Q: What does r2SCAN meta-GGA give for an H atom (of a hydroxyl; nearest O at 0.970 and 2.62 Å; its O has In at 2.18 Å (which has 5 O), In at 2.20 Å (6 O)) at interstitial H (charge +1; as a hydroxyl; nearest metals In at 2.6 Å, In at 2.6 Å, Ga at 2.8 Å, Zn at 3.4 Å and In at 3.5 Å) in amorphous InGaZnO4 of low density (4.75 g/cm³) (remark: such values missed their lab check, which had only other elements; a learned potential made the glass)?
A: The ²H C_Q is 0.292 MHz and the η_Q is 0.03.

Task: estimate the PBE0-D3(BJ)//ωB97X-D3(BJ) result for the gas-phase EI fragmentation SnCl₃(OCH₂CF₃) + e⁻ → [SnCl₂(OCH₂CF₃)]⁺ (rearrangement ion) + Cl + 2e⁻ (remark: not checked against measurements).
Answer: thermodynamic threshold (T = 0 K) 11.69 eV

Q: What does B2GP-PLYP-D3(BJ)//ωB97X-D3(BJ) give for the gas-phase dissociative ionization e⁻ + TaCl4(NHMe) → TaCl4 + NHMe⁺ (rearranged) + 2 e⁻ (remark: not checked against measurements)?
A: The thermodynamic threshold (T = 0 K) is 9.56 eV.

Q: What does HSE06 on r2SCAN geometries give for an In atom (neighbours O at 2.08, 2.09, 2.18, 2.20 and 2.31 Å; H at 2.02 Å; nearest metal Zn at 3.00 Å; 2.02 Å from the defect) at interstitial H (charge 0; as H on metal; nearest metals Zn at 1.7 Å, In at 2.0 Å, Zn at 2.8 Å, Zn at 2.9 Å and Zn at 3.0 Å) in amorphous multicomponent oxide with In, Ga and Zn cations in a mole ratio of 2:1:3 (remark: a learned potential made the glass; the structure isn't a minimum in HSE06; this form is never the stable one in HSE06)?
A: The s-projected atomic spin population (PAW sphere) is -0.005 electrons, the p spin population ρ_p inside the atom's PAW sphere is 0.006 electrons and the d-projected spin population within the atomic PAW sphere is 0.021 electrons.

Task: estimate the r2SCAN meta-GGA result for wurtzite Al0.75Sc0.25N with Hf on 4.17% of the cation sites and C on 4.17% of the anion sites (stress-free, one quasi-random Al34Sc12Hf2C2N46 cell).
Answer: stiffened longitudinal acoustic velocity along c 8.62 km/s

Q: What does rev-vdW-DF2 give for cyclo[CCHCHCHCHCH] adsorbed on Al-terminated Al3Ti(110) (remark: this method missed its lab check)?
A: The ΔE_form (ref. CH₄(g) and H₂(g)) is 6.46 eV.

Task: estimate the HSE06 on r2SCAN geometries (VASP) result for Zr on Ga's site at the coherent twin boundary on (111) in GaP (F-43m) (a rotation twin, charge +1) (remark: not checked against measurements; uncertain by about 0.005 eV from the potential step across the fault).
Answer: dopant segregation energy at the site closest to the fault plane, taken from the side of the polar fault with the lower dopant energy, negative values meaning segregation is favored -0.063 eV and dopant segregation energy at the most favorable site near the fault, taken from the side of the polar fault with the lower dopant energy, negative values meaning segregation is favored -0.073 eV

Task: estimate the r2SCAN+rVV10 result for the etch step (*O)SiF3 + H2O(g) → *OH + SiF3(OH)(g) (H2O breaking the last Si-O back bond; once the site has reacted with 1 HF) on a-SiO₂ surface, OH coverage 4.1 nm⁻² (at a site where one Si atom starts bonded to F at 1.56, F at 1.57, F at 1.57, O at 1.59 Å, 1.45 nm² cell) (remark: not checked against measurements; one patch of a glass that a learned potential made; one site of one small amorphous model; the surface is metastable, as it has a lower form).
Answer: pre-reaction adsorption energy, negative for a bound state -0.81 eV, energy of the separated products relative to the separated reactants 0.33 eV, overall reaction energy at the most favorable site found, separated reactants to separated products 0.20 eV, final-state energy before desorption, relative to the separated reactants -0.63 eV and ΔE_des of the gaseous product 0.96 eV

Q: What does transition-state theory on optB88-vdW//r2SCAN+rVV10 (no better than guessing on published processes) give for the initial uptake of HfCl4 after the inhibitor benzenethiol (100 Pa; a layer with a one-molecule gap in each cell wherever it stays) on W(110) (clean) vs. a-SiO₂ (4.1 OH nm⁻²) (precursor at 10 Pa) (remark: r2SCAN+rVV10 missed its lab check on sticking probabilities; first steps on ideal surfaces, not a film's selectivity; one patch of a glass that a learned potential made; the slab has a lower form; this approach missed its lab check on selectivity; uptake on W(110) may be too high)?
A: The log10 of the ratio of the uptake rate on W(110) to that on SiO₂ at 150 °C is 0.0, the log10 of the ratio of the uptake rate on W(110) to that on SiO₂ at 250 °C is 0.0 and the log10 of the ratio of the uptake rate on W(110) to that on SiO₂ at 350 °C is 0.1.

Task: estimate the rev-vdW-DF2 result for Mo(NH₃)F₅ on β-Mo₂N(001) with both Mo and N atoms in the terminating layer.
Answer: net Bader charge of the adsorbate -1.24 e, Δφ on adsorption at 1.08 nm² per adsorbate 0.46 eV and highest harmonic wavenumber of the adsorbate 3489 cm^-1

Task: estimate the r2SCAN ΔSCF on r2SCAN+rVV10 geometries result for a C atom (bonded to H and 2 C, and to Mo of the surface; C-C 1.44 to 1.47 Å, C-surface Mo 2.15 Å) of intact adsorbed thiophene on uncovered (110) face of molybdenum (coverage 0.89 per nm²) (remark: its lab check passed, but had no case like this; at best metastable, as a reacted form is lower).
Answer: BE(C 1s) relative to the Fermi edge with single-line experimental calibration 284.03 eV

Task: estimate the ωB97M-V//r2SCAN+rVV10 result for the etch step *TiF + *O + HF(g) + HF(g) → *TiF-F + *O-H + HF(g) (HF splitting its H-F bond over TiF and O, with a second HF as the proton's relay) on surface-fluorinated rutile TiO₂(110) with F coverages of 5.2 nm⁻² (terminal) and 5.2 nm⁻² (bridging) (1.15 nm² cell) (remark: not checked against measurements; sensitive to the slab's thickness; the surface is metastable, as it has a lower form).
Answer: barrier height measured from the adsorbed state 1.49 eV, energy of the transition state relative to the isolated reactants 0.85 eV and activation energy of the reverse reaction, measured from the adsorbed products 0.46 eV

Task: estimate the r2SCAN meta-GGA result for w-AlN:B with B at 8.33% of cation sites ((0001) film at 0% biaxial strain, one quasi-random Al44B4N48 cell, uniform polarization reversal through the layered hexagonal structure).
Answer: spontaneous polarization P_s (half the switched charge along c) 138.6 μC/cm²

Task: estimate the HSE06-D3//r2SCAN+rVV10 result for atomic O adsorbed on bare monoclinic HfO2(001) (coverage 0.95 per nm²) (remark: not checked against measurements; the surface is metastable, as it has a lower form).
Answer: E_ad (negative values indicate attraction to the surface) -2.82 eV and binding energy relative to ½ O₂ (negative = more stable than ½ O₂) -0.10 eV

Task: estimate the transition-state theory on rev-vdW-DF2//r2SCAN+rVV10 result for the reaction TiCl4 → TiCl3* + Cl* at a full inhibitor layer of acetylacetone (enol) (bound by Hacac → C5H7O2* + ½ H2; 2.5 per nm²), less one molecule per cell, on clean (0001) facet of Ru (1.57 nm² cell, gas at 10 Pa) (remark: not checked against measurements; from a constrained structure, not a true saddle; other bonds change too; with estimated vibrations).
Answer: common logarithm of the rate coefficient for the reverse process (per second) at 250 °C 12.3 and log10 of the probability of reaction per gas-surface collision at 250 °C -0.4

Task: estimate the r2SCAN meta-GGA result for the Cᵢ-Hᵢ associate in 4H-SiC (4H polytype, charge -1, C1 symmetry, local vibrational mode: the 2nd highest of 7 found about its light atoms, a bend or wag of H across its bond to C) (remark: further local modes may be missing).
Answer: fractional contribution of the defect's hydrogen atom to the kinetic energy of the mode 0.89, modal kinetic energy fraction (one C at 1.46 Å from the defect C) 0.07, fractional contribution of the defect's carbon atom to the kinetic energy of the mode 0.04 and polar angle θ of the displacement relative to c (defect H) 59 deg

Task: estimate the r2SCAN + harmonic transition-state theory result for V_O defect in the interface region of a-ZrO₂ on a-SiO₂ (1.2 Å into the amorphous ZrO2 from interface 1, total charge +1, reaction: H in the O vacancy → the vacancy + H on a nearby anion) (remark: one path at one site in one model; an end point may not be fully relaxed; may include a change elsewhere in the stack; more than one step, with one saddle converged; the products have a lower arrangement; only H's modes are counted; no tunnelling; not checked against measurements).
Answer: hydrogen-to-deuterium isotope effect on the backward reaction rate at 125 °C 4.2 and hydrogen-to-deuterium isotope effect on the backward reaction rate at 400 °C 2.4

Q: What does ωB97X-D3(BJ) give for the transition state of the gas-phase ligand exchange GaF3 + SiH2Cl2 → GaHF2 + SiHCl2F (singlet path)?
A: The incipient Si–F bond distance is 1.87 Å and the Mayer bond order (MBO) of the Si–F bond being formed is 0.56.

Q: What does r2SCAN+rVV10 give for a loss peak (mostly the Si-H stretch of SiH bonded to three Si) in the infrared difference spectrum (after less before, reacting groups only, field normal to the surface, 20 cm-1 line width) of the step SiH2Cl2(g) → SiH2Cl* + Cl* (at two bonded surface atoms (bare Si and bare Si)) on otherwise H-saturated Si(110) surface (1.3 nm² cell) (remark: not checked against measurements; this method's intensities are noisy on Si and Ge, and weak ones by twofold or more; the product may have lower forms)?
A: The IR int. loss (normalized per cell, height-matched single line) is 13 km/mol.

Task: estimate the ωB97M-V//ωB97X-D3(BJ) result for the gas-phase dissociative electron attachment e⁻ + MoO2(Me-amd) → MoO(Me-amd) + O⁻ (Me-amd: N,N'-dimethylacetamidinato) (remark: not checked against measurements).
Answer: thermodynamic threshold (T = 0 K) 5.27 eV

Q: What does r2SCAN-D4//PBE0-D3(BJ) give for the gas-phase reaction TiCpH3 → TiCpH2 + H (remark: not checked against measurements)?
A: The bond dissociation enthalpy, ΔH_298 is 246.8 kJ mol⁻¹.

Q: What does LAK + defect scattering theory give for the Alᵢ defect in ScAl (Pm-3m) (remark: not checked against measurements; may not be converged with the cell's size; a host atom left its site as it relaxed; may depend on the cell's size; another form has nearly the same energy)?
A: The residual resistivity per atomic percent in the dilute limit is 21.3 μΩ cm per at.%.

Task: estimate the r2SCAN+rVV10 result for the band of the up-and-down vibration of H bonded to three W (mixed with the in-plane vibration of H bonded to three W; 2 modes per cell) at the reacting site after the step H2 → H* + H* (H2 dissociates at a bond to H) on bare W(110) (1.1 nm² cell) (remark: not checked against measurements; the product may have lower forms).
Answer: integrated IR absorption intensity per cell, polarised along the surface normal 0.0 km/mol

Q: What does harmonic transition-state theory on optB88-vdW//rev-vdW-DF2 give for the decomposition of chemisorbed or physisorbed N(CH₃)₃ to surface-bound CH₃N(CH₂)CH₃ and H on Al/Co-terminated CoAl(110) (remark: the same calculation in rev-vdW-DF2 missed its lab check on barriers)?
A: The decadic logarithm of the forward rate coefficient in s⁻¹ at 200 °C is 6.5, the decadic logarithm of the forward rate coefficient in s⁻¹ at 300 °C is 7.5, the decadic logarithm of the forward rate coefficient in s⁻¹ at 400 °C is 8.2, the log10 of the reverse rate constant in s⁻¹ at 300 °C, per site at unit coverages is 4.3 and the log10 of the reactive uptake coefficient per gas-surface collision at T = 300 °C is -1.0.

Task: estimate the r2SCAN meta-GGA result for a Ga atom (neighbours O at 1.80, 1.83 and 1.84 Å; nearest metal Ga at 3.06 Å; 1.93 Å from the defect) with the most spin in its sphere at an O vacancy (charge +1; the missing O was bonded to 2 Ga and 1 Zn; nearest metals Ga at 1.8 Å, Ga at 1.9 Å, Zn at 2.1 Å, Ga at 3.2 Å and In at 3.5 Å) in amorphous multicomponent oxide with In, Ga and Zn cations in a mole ratio of 10:1:1 (remark: a learned potential made the glass; it may ionize in a larger cell; this form is never the stable one in HSE06).
Answer: s-projected atomic spin population (PAW sphere) 0.036 electrons, p spin population ρ_p inside the atom's PAW sphere 0.054 electrons and d-projected spin population within the atomic PAW sphere 0.012 electrons

Q: What does scalar-relativistic r2SCAN give for an isolated system of one neutral oxygen atom and one neutral xenon atom (lowest electronic state found, classical scattering by the repulsive part of the potential, by centre-of-mass energy) (remark: not checked against measurements)?
A: The momentum-transfer cross section at 100 eV is 3.19 Å², the momentum-transfer cross section at 300 eV is 1.93 Å², the momentum-transfer cross section at 1000 eV is 0.930 Å² and the momentum-transfer cross section at 3000 eV is 0.425 Å².

Q: What does transition-state theory on optB88-vdW//r2SCAN+rVV10 give for the reaction C4H9S* + H* → BuSH at a full inhibitor layer of butanethiol (bound by BuSH + OH* → C4H9S* + H2O; 3.0 per nm²) on hydroxylated m-ZrO₂(-111) surface (4.5 bridging OH/nm²) (1.33 nm² cell) (remark: r2SCAN+rVV10 missed its lab check on layers' densities and losses)?
A: The Arrhenius activation energy of the forward reaction at 250 °C is 0.74 eV, the log10 of the forward rate constant in s⁻¹ at 250 °C is 6.1, the common logarithm of the rate coefficient for the reverse process (per second) at 250 °C is 12.4, the E_a for desorption of the gaseous product (Arrhenius, 250 °C) is 1.06 eV and the common logarithm of k_des in s⁻¹ for the volatile product at 250 °C is 7.6.

Q: What does HSE06-D3(BJ)//r2SCAN+rVV10 give for the reaction N-SiH3* + N → N-SiH2* + NH (hydrogen abstraction by a radical; following N-H* + SiH3(NiPr2) → N-SiH3* + HNiPr2; the grafted Si is bonded to one NH of the surface) on β-Si₃N₄(0001) with respective NH₂ and NH surface densities of 6.0 and 6.0 nm⁻² (1.50 nm² cell) (remark: not checked against measurements)?
A: The intrinsic activation energy (adsorbed state to transition state) is 0.41 eV, the ΔE‡ relative to separated reactants is 0.33 eV, the reverse barrier height measured from the adsorbed product state is 0.34 eV and the overall ΔE‡ including the desorption step (greatest rise from any state to any that follows it) is 0.41 eV.

Q: What does LAK on r2SCAN geometries give for an O atom (bonded to 3 In and 1 Zn; 2.92 Å from the defect) at an O vacancy holding one H (charge +1; as H on metal; the missing O was bonded to 2 In and 1 Zn; nearest metals In at 1.8 Å, Zn at 1.9 Å, In at 2.1 Å, In at 3.3 Å and Zn at 3.4 Å) in amorphous In-Ga-Zn oxide (In:Ga:Zn = 3:1:1) (remark: such values missed their lab check; a learned potential made the glass; includes a lasting rearrangement of the glass)?
A: The ¹⁷O quadrupole coupling constant (C_Q) is -2.12 MHz.

Task: estimate the r2SCAN meta-GGA result for a stack of orthorhombic Hf0.5Zr0.5O2 between TiN(111) electrodes with 5.6 more O per nm² (interface 1) (remark: one small model of the interface).
Answer: number of Ti-O bonds per unit area across the electrode/oxide interface 37.6 per nm² and mean Ti–O bond distance between electrode and oxide 2.23 Å

Task: estimate the r2SCAN ΔSCF on r2SCAN+rVV10 geometries result for an N atom (in C6H18HfN3; bonded to 2 C and Hf; one of 2 alike) of the adsorbed product of the step Hf(NMe2)4 → Hf(NMe2)3* + NMe2* on bare GaAs(110) surface (coverage 0.74 per nm²) (remark: not checked against measurements; the product may have lower forms).
Answer: N 1s core-level shift with respect to N bound to 2 C and Hf in gas-phase Hf(NMe2)4 0.24 eV, N 1s core-level shift in the initial-state approximation, referenced to N bonded to 2 C and Hf in gas-phase Hf[N(CH3)2]4 1.80 eV and final-state relaxation part of the N 1s chemical shift relative to N bonded to 2 C and one Hf in an isolated Hf(NMe2)4 molecule -1.56 eV

Q: What does r2SCAN ΔSCF on HSE06 geometries give for a Si atom (bonded to 1 O at 1.69 Å and 3 Si at 2.35 to 2.45 Å; 1.7 Å from the defect's centre; 2.6 Å into the Si from the interface) at a regular Si-Si bond with added S (charge 0; 1.6 Å into the Si from the interface) in a stack of SiO2 on Si(001) (model 2) (remark: atoms' shifts narrowly missed their lab check; one small model of the interface; the passivant doesn't stay bonded at the defect; the named bond stays whole, and another breaks; the frozen core made Si's shifts 12% too large in test molecules)?
A: The ΔBE (Si 2p, same atom, with defect minus without) is 0.00 eV.